First-principles data

At the ωB97M-V//ωB97X-D3(BJ) level, the vapor-phase ligand metathesis of IrF$_{6}$ with BCl$_{3}$ giving IrClF$_{5}$ and BCl$_{2}$F (remark: not checked against measurements; strong spin-orbit coupling is left out) shows a transition-state enthalpy at 298 K (relative to the separated reactants, quartet path, step 2 of 2) of 47.8 kJ/mol.
According to ωB97M-V//r2SCAN+rVV10, MoO2Cl2 adsorbed on a full inhibitor layer of trimethoxy(phenyl)silane (bound by SiPh(OMe)3 + H* → SiC8H11O2* + CH4O; 2.1 per nm²), less one molecule per cell, on amorphous SiO$_{2}$ surface bearing 4.1 OH groups per nm² (slab cell with a surface area of 1.45 nm²) (remark: not checked against measurements; one patch of a glass that a learned potential made; the reference layer relaxed to a lower form; the slab has a lower form) has a molecular E$_{ads}$, negative for exothermic adsorption of -1.02 eV.
According to r2SCAN meta-GGA, zinc on the copper sublattice at the γ$_{us}$ configuration for (110) slip by 1/2[1$\bar{1}$0] in Cu (Fm$\bar{3}$m) has a zinc Bader net charge at the nearest site to the fault plane of 0.22 e, a d$_{min}$(Zn–X) at the site nearest the fault plane, X = any neighboring atom of 2.345 Å, a net atomic charge of Zn from Bader analysis, far from the fault of 0.24 e, a shortest interatomic distance to Zn at a site far from the fault of 2.543 Å and a defect relaxation volume away from the fault, in the bulk-like region of 1.8 Å3.
According to RPBE on rev-vdW-DF2 geometries, one indium atom on free-standing monolayer 1H-TaS$_{2}$ with one tantalum vacancy (remark: not checked against measurements; the highest hop lies on one face, not in the crossing) has a permeation barrier across the sheet, referenced to the lowest-energy site of 1.68 eV.
According to r2SCAN+rVV10 with HSE06 band edges, a Mg-on-In substitution (Mg$_{\mathrm{In}}$) in ordered In$_{0.75}$Al$_{0.25}$As (P$\bar{4}$3m) (ordered alloy) (remark: this method missed its lab check) has an upper limit of the stable charge-state range of 0.00 e and a lower limit of the stable charge states of -1 e.
According to LAK on r2SCAN geometries, an O atom (bonded to 3 In and 1 Zn; 2.59 Å from the defect) at an O vacancy (charge +2; the missing O was bonded to 1 In and 2 Ga; nearest metals Ga at 1.6 Å, Ga at 2.1 Å, In at 2.3 Å, In at 3.3 Å and Zn at 3.6 Å) in amorphous InGaZnO4 (cooled at 270 K/ps) (remark: such values missed their lab check; a learned potential made the glass; includes a lasting rearrangement of the glass) has a ¹⁷O C_Q of -2.36 MHz.
At the r2SCAN+rVV10 level, the reaction AsH3(g) → AsH2* + H* (dissociative adsorption) at the two atoms of one dimer (bare Si and bare Si) on clean Si0.5Ge0.5(001)-2×1 (2.46 nm² cell) (remark: one random arrangement of the alloy) shows an As-Si bond length of the newly formed bond in the product of 2.38 Å and a H-Si bond length of the newly formed bond in the product of 1.49 Å.
According to GGA-PBEsol, the bcc Mo(110) / 7.1 C atoms per nm² / bcc W(110) junction (listed from the bottom up, strained by up to 0.3%, close-packed rows parallel) (remark: the same calculation in r2SCAN missed its lab check; an idealized interface; a lower structure may exist) has a work of separation W$_{sep}$ at the weakest plane of 5.53 J m-2.
According to TASK on r2SCAN geometries, InP:Bi (F-43m, N_Bi = 6.1×10²⁰ cm⁻³, 3.12% of P sites) (periodically arranged neutral impurities, cell dimensions from r2SCAN+rVV10 for the undoped crystal, no spin-orbit interaction) (remark: not checked against measurements) has a CB velocity ratio (doped/undoped, corrected for zone folding, at the E$_{F}$ expected for 1 e⁻ per dopant) of 1.01, a spectral weight of the unfolded conduction band at the level corresponding to one electron per dopant of 97 %, a Bi character of the conduction band at the Fermi level corresponding to one electron per dopant of 1.0 % and a projected weight of the undoped conduction band on the atom to be replaced, at the level one electron per dopant would reach of 1.4 %.
According to HSE06 hybrid DFT, a defect pair of substitutional N and substitutional C (N$_{\mathrm{Si}}$–C$_{\mathrm{Si}}$) in diamond cubic Si (Fd$\bar{3}$m) (charge 0, spin 1/2, about C3v symmetry, nucleus: Si with 4 Si at 2.35 to 2.38 Å, 3.38 Å from the atom with the most spin, mean of 3 alike) (remark: sensitive to the k-mesh; rough, as it's sensitive to the k-mesh; the isotropic part lacks core polarization) has a ²⁹Si HFC A$_{xx}$ (principal value of smallest magnitude) of -27.4 MHz, an intermediate-magnitude principal value of the ²⁹Si hyperfine tensor of -28.1 MHz and a ²⁹Si principal hyperfine coupling constant of largest magnitude of -49.4 MHz.
According to DD-RSH-CAM, a Zn-on-C substitution (Zn$_{\mathrm{C}}$) in 3C-SiC (F$\bar{4}$3m) (remark: a charge may not be stable) has a (−1/0) charge transition level above the VBM of 2.41 eV and a (−1/0) charge transition level below the CBM of 0.03 eV.
According to transition-state theory on r2SCAN+rVV10, one Kr atom in FSG (SiOF) with 7 at.% F (modeled as Si$_{36}$F$_{8}$O$_{68}$) (closest guest–host pair Kr···O at 2.83 Å, in one cell's bottleneck, bounded by a ring of 8 Si plus 8 O and centred 2.41 Å from the nearest atom of the glass without the guest) (remark: not checked against measurements; the glass is a bond-switching model; uncertain by an order of magnitude or more; a real film may be far more permeable) has a log_10 of the 200 °C dilute-gas permeability through that cell, expressed in mol s⁻¹ m⁻¹ Pa⁻¹ of -22.0, a log_10 of the 400 °C dilute-gas permeability through that cell, expressed in mol s⁻¹ m⁻¹ Pa⁻¹ of -19.7 and a log_10 of the 900 °C dilute-gas permeability through that cell, expressed in mol s⁻¹ m⁻¹ Pa⁻¹ of -17.3.
According to scalar-relativistic r2SCAN, an isolated Al⁰–Kr⁰ atom pair (lowest-lying state found, measured from the free-atom dissociation limit) (remark: not checked against measurements) has an interatomic potential energy U(r) at r = 0.2 Å of 8891.3 eV, an interatomic potential energy U(r) at r = 0.25 Å of 5555.2 eV, an interatomic potential energy U(r) at r = 0.3 Å of 3620.7 eV, an interatomic potential energy U(r) at r = 0.35 Å of 2466.3 eV, an interatomic potential energy U(r) at r = 0.4 Å of 1753.8 eV and an interatomic potential energy U(r) at r = 0.45 Å of 1294.8 eV.
At the DFT-LDA level, the Ruddlesden–Popper (RP) compound Sr$_{3}$Zr$_{2}$O$_{7}$ ((001) film at -2% biaxial strain, space group Cmc21, the ideal Ruddlesden-Popper cell's axes a ≤ b, single domain at 0 K and fixed strain) (remark: not checked against measurements) shows a ⟨ε$_{s}$⟩ of 26.0, a static dielectric constant ε$_{s}$ normal to the film plane of 19.1, a total (electronic + ionic) dielectric constant along a of 29.4, an ε$_{b}$(0) of 29.4 and an ε$_{c}$(0) of 19.1.
At the r2SCAN meta-GGA level, a defect pair of a N-on-O substitution and a F-on-O substitution (N$_{\mathrm{O}}$–F$_{\mathrm{O}}$) in theta-Al$_{2}$O$_{3}$ (lowest-energy structure taken separately for each charge) (remark: one charge would lose its carrier to a band; not checked against measurements) shows a (−2/0) charge transition level above the VBM of 5.67 eV, a ∂(ε(0/-2) − E$_{VBM}$)/∂P of 18 meV/GPa and a pressure derivative of the (0/-2) level depth below the conduction-band minimum of 27 meV/GPa.
At the rev-vdW-DF2 level, N$_{2}$ on Si-terminated TaSi$_{2}$(10$\bar{1}$2) (remark: this method missed its lab check on binding energies) shows an adsorption free energy in the harmonic approximation at 200 °C and 10 Pa of 0.72 eV, an adsorption free energy in the harmonic approximation at 300 °C and 10 Pa of 0.94 eV and an adsorption free energy in the harmonic approximation at 400 °C and 10 Pa of 1.16 eV.
At the ωB97X-D3(BJ) level, gaseous Ru(dmae) (name: (2-dimethylaminoethoxo)ruthenium) (remark: a ground state's spin is unsure) shows a ruthenium–oxygen distance of 1.904 Å, a ruthenium–nitrogen distance of 2.084 Å and a bond angle ∠(N–Ru–O) of 87 degrees.
At the r2SCAN ΔSCF level, a defect pair of a F-on-N substitution and a B-on-Ga substitution (F$_{\mathrm{N}}$–B$_{\mathrm{Ga}}$) in wurtzite GaN (P6$_{3}$mc) (charge +2, atom: N with 1 B at 1.52 Å and 3 Ga at 2.03 to 2.04 Å, 1.5 Å from the defect) (remark: such values missed their lab check) shows a N 1s core-level shift (CLS) referenced to the ideal bulk crystal of 1.26 eV, an initial-state N 1s binding-energy shift with respect to the pristine crystal of 1.19 eV and a screening contribution to the N 1s binding-energy shift with respect to the pristine crystal of 0.07 eV.
According to ωB97M-V//ωB97X-D3(BJ), the abstraction reaction CoCl$_{2}$ + H → CoCl + HCl in the gas phase has a κ$_{Eckart}$ (highest TS, 100 °C) of 1, a κ$_{Eckart}$ (highest TS, 200 °C) of 1, a κ$_{Eckart}$ (highest TS, 300 °C) of 1 and a κ$_{Eckart}$ (highest TS, 400 °C) of 1.
According to r2SCAN+rVV10, a monolayer of SnSe$_{2}$ sliding over an identically oriented ZrSe$_{2}$ monolayer from the AbC AbC to the AbC BcA arrangement (registry given bottom first, anions in caps, strained to a shared lattice constant a) (remark: not checked against measurements) has a lattice parameter of 3.804 Å, a biaxial lattice strain on ZrSe$_{2}$ of 0.32 %, a biaxial lattice strain on SnSe$_{2}$ of -0.32 %, a shift in the vacuum electrostatic potential step, Δ(V$_{above}$ − V$_{below}$) of -51.7 mV, a 2D ferroelectric polarization (half the magnitude of the out-of-plane dipole change per area on switching) of 0.229 pC/m and an interlayer binding energy (in AbC AbC stacking) of 17.03 meV/Å².
According to scalar-relativistic LDA, an isolated Ge⁰–Au⁰ atom pair (energies in the center-of-mass system, collision at zero impact parameter, lowest state found) (remark: not checked against measurements) has a distance of closest approach at 1 eV of 1.760 Å, a distance of closest approach at 3 eV of 1.700 Å, a distance of closest approach at 10 eV of 1.568 Å, a distance of closest approach at 30 eV of 1.385 Å, a distance of closest approach at 100 eV of 1.146 Å and a distance of closest approach at 300 eV of 0.915 Å.
According to TASK, a near-interface O dangling bond back-bonded to three Hf for amorphous HfO$_{2}$ on monolayer MoS$_{2}$ (1.5 Å deep in a-HfO$_{2}$, measured from interface 2) (remark: one site in one model; shallow levels aren't counted; the defect moves or rebonds away from this site) has an equilibrium charge state at E$_{F}$ = E$_{VBM}$ of monolayer MoS$_{2}$ of 1 e and an energetically most favourable defect charge with the Fermi level at the CB edge of a single MoS$_{2}$ layer of -1 e.
At the transition-state theory on r2SCAN+rVV10 level, the reaction Hf-O + H2 → Hf-H + H-O of one molecule with one Hf-O bond in vitreous HfO$_{2}$ (a single 1.91 Å bond, picked for its low product energy, between the attacked Hf (bound to 6 O) and the leaving O (bound to 2 Hf, bond angle 140°)) (remark: not checked against measurements; a learned potential made the glass; other bonds change too; includes the molecule's move from another atom, where it may react more easily; the attacked bond doesn't fully break; no tunnelling or back reaction) shows a decadic logarithm of the kinetic prefactor in s⁻¹ with the zero-point vibrational term at 25 °C of 14.0, a decadic logarithm of the kinetic prefactor in s⁻¹ with the zero-point vibrational term at 400 °C of 13.3 and a decadic logarithm of the kinetic prefactor in s⁻¹ with the zero-point vibrational term at 900 °C of 13.1.
According to LAK on r2SCAN geometries, Al-substituted ZnO (P63mc, Zn-site dopant fraction 2.78%, dopant concentration 1.2×10²¹ cm⁻³) (regularly spaced neutral dopants, constrained to the pristine r2SCAN cell, no SO coupling) (remark: not checked against measurements) has a host-core-aligned shift of the valence band maximum (VBM) with doping of -0.036 eV, a remaining spectral weight at the top of the valence band of 89 %, a percentage contribution of aluminum to the valence band maximum (VBM) of 0.0 %, a CBM energy of the doped crystal relative to the pristine CBM, after alignment at the host cores of -0.042 eV, a retained spectral weight at the conduction band minimum (CBM) of 100 % and an aluminum character of the conduction band edge of 1.0 %.